Computed values

formula & case & functional & remark & result \\
\hline
hydrolytic cleavage of the Si-C bond in aqueous Si(CH3)(OH)2-CH3 (a cluster representing a low-k OSG dielectric) & 3 explicit H2O added, in neat water, dissociative & r2SCAN-D4/SMD//B3LYP-D4 & this method missed its lab check; no saddle was found, so a constrained structure stands in for it & Gibbs energy of the second transition state relative to the separated reactants (Si-O forms, 25 °C) 104.5 kJ/mol \\
aqueous cleavage of the Hf-O bond in Hf(OH)3-OY(OH)2(H2O) (cluster model of doped or mixed HfO2) by HF with H3O⁺ & microsolvated by 3 additional H2O, c(preassociated etchant) = 1 mol/L, entering ligand first adds to the metal center & ωB97M-V/SMD//B3LYP-D4 & this method missed its lab check; in ωB97M-V/SMD it lies below a neighboring minimum, so is no barrier from that side; includes the metal's uptake of water; the metal may hold too few waters; forms with a further bridge, which can be much lower, were left out & Gibbs energy of the second transition state relative to the separated reactants (H transfer, 25 °C) -201.9 kJ/mol; Gibbs energy of the third transition state relative to the separated reactants (Hf-O breaks, 25 °C) -203.0 kJ/mol \\
breaking of the Si-N bond by H2PO4⁻(aq) in SiN_x modeled as the cluster SiH(OH)2-NHSiH3 & 3 extra explicit H2O, [etchant] = 1 M, associative pathway & ωB97M-V/SMD//B3LYP-D4 & this method missed its lab check; no saddle was found, so a constrained structure stands in for it; in ωB97M-V/SMD it lies below a neighboring minimum, so is no barrier from that side & Gibbs energy of the second transition state relative to the separated reactants (Si-N breaks, 25 °C) -2.5 kJ/mol \\
Si-O bond-breaking step in wet etching of SiO2 (modeled by the Si(OH)2F-OSi(OH)3 cluster) by liquid water & associative route in pure H₂O, 2 explicit waters in addition to the reactants & PBE0-D3(BJ)/SMD//B3LYP-D4 & this method missed its lab check; in ωB97M-V/SMD it lies below a neighboring minimum, so is no barrier from that side & Gibbs energy of the second transition state relative to the separated reactants (H transfer, 25 °C) 44.9 kJ/mol; Gibbs energy of the third transition state relative to the separated reactants (H transfer, 25 °C) 51.7 kJ/mol \\
H3PO4-assisted hydrolysis of the Ge–Ge bond in the germanium cluster model Ge(GeH3)3-GeH3 in aqueous solution & 3 additional explicit water molecules, 1 M etchant, direct pathway without adduct formation & ωB97M-V/SMD//B3LYP-D4 & this method missed its lab check; in ωB97M-V/SMD it lies below a neighboring minimum, so is no barrier from that side & Gibbs energy of the second transition state relative to the separated reactants (H transfer, 25 °C) 163.2 kJ/mol \\
the aqueous cleavage of the Si-N bond of Si(NH2)3-N(SiH3)2 (a cluster model of silicon nitride) by H3PO4 with H3O⁺ & 3 further explicit waters, etchant at 1 mol/L, its parts already together, associative path & ωB97M-V/C-PCM//B3LYP-D4 & this method missed its lab check; in ωB97M-V/SMD it lies below a neighboring minimum, so is no barrier from that side & Gibbs energy of the second transition state relative to the separated reactants (H transfer, 25 °C) -61.9 kJ/mol; Gibbs energy of the fourth transition state relative to the separated reactants (H transfer, 25 °C) -108.6 kJ/mol \\
aqueous MoO2(OH)-OMoO2OH + HBr reaction (Mo–O cleavage, MoO3 cluster model) & microsolvated by 3 additional H2O, c(preassociated etchant) = 1 mol/L, entering ligand first adds to the metal center & LC-ωPBE-D3(BJ)/SMD//B3LYP-D4 & this method missed its lab check; the vibrations don't confirm a saddle; includes the metal's uptake of water; the metal may hold too few waters; forms with a further bridge, which can be much lower, were left out & Gibbs energy of the second transition state relative to the separated reactants (Mo-O breaks, 25 °C) 38.5 kJ/mol \\
aqueous reaction between HF and SiH3-Br that breaks the Si–Br bond & 3 extra explicit H2O, [etchant] = 1 M, associative pathway & ωB97M-V/C-PCM//B3LYP-D4 & this method missed its lab check; no saddle was found, so a constrained structure stands in for it & Gibbs energy of the second transition state relative to the separated reactants (Si-Br breaks, 25 °C) -4.2 kJ/mol \\